{"formula": "IrPS", "sg": "Pmn21, orthorhombic", "xc": "r2SCAN meta-GGA", "G [GPa]": 119, "Young's modulus (Y) [GPa]": 297}
{"formula": "BiAgNdLi2", "sg": "P4/nmm, tetragonal", "xc": "r2SCAN meta-GGA", "volume per atom [Å³ per atom]": 22}